Calculations on In2Ga2Te2SeS in Cm, #8 with r2SCAN+D4 (remark: doubtful: it includes the strain energy of another functional's geometry) yield an enthalpy of mixing ΔH_mix from the Cm end members In4Te2SeS and Ga4Te2SeS of 10.21 meV/atom.